Calculated properties

According to DFT (PBE), Ge substituting for Bi (site 2 of 2) in Ga4Bi3Sb (I4mm) (1 in 12) has a substitution energy of 0.42 eV. At the PET-OMat-S (machine-learned potential) level, Ti substituting for Al (Ti_{Al}) (next to 4 P) in Al2PAs (P-4m2, #115) (1 of 16 replaced) shows a substitution energy of 0.80 eV. At the DFT (PBEsol) level, Ru substituting for Co (Ru_{Co}) in AlCo (P-6m2, #187) (1 of 18 replaced) shows a substitution energy of -0.14 eV. According to DFT (PBEsol), Ga substituting for Si (Ga_{Si}) (11-fold site) in Fe3Al2Si3 (P-1, #2) (1 of 12 replaced) has a substitution energy of 1.02 eV. According to DFT (PBEsol), C substituting for N (site 2 of 6) in InScN2 (Cm) (1 in 18) has a substitution energy of 3.64 eV. According to r2SCAN meta-GGA, N substituting for O (site 1 of 3) in BaSrTa2O6 (P4/mmm) (1 in 24) (remark: doubtful) has a substitution energy of 1.77 eV. According to DFT (PBE), Au substituting for Ni (Au_{Ni}) in NiCoSi4 (R-3m, #166) (1 of 4 replaced) has a substitution energy of 2.18 eV. According to DFT (PBE), In substituting for Si (In_{Si}) in WGeSi (I4mm, #107) (1 of 9 replaced) (remark: doubtful: it includes the strain energy of another functional's geometry) has a substitution energy of 1.75 eV. According to PET-MAD-S 1.6 (machine-learned potential), Ge substituting for Al (Ge_{Al}) (site 3 of 4) in Ti2WAl9 (P4/mmm, #123) (1 of 18 replaced) has a substitution energy of 0.44 eV. At the SevenNet-0 (machine-learned potential) level, Zn substituting for In (Zn_{In}) in AlIn (R-3m, #166) (1 of 16 replaced) shows a substitution energy of -0.19 eV. At the DFT (PBE) level, P substituting for O (P_{O}) (next to 2 Mg and 4 Zn) in MgZn3O4 (Pm-3m, #221) (1 of 16 replaced) (remark: doubtful: it includes the strain energy of another functional's geometry) shows a substitution energy of 6.66 eV. At the r2SCAN meta-GGA level, Hf substituting for Ta (Hf_{Ta}) (6-fold site) in Ta2NbN3 (P-62c, #190) (1 of 12 replaced) shows a substitution energy of -1.34 eV.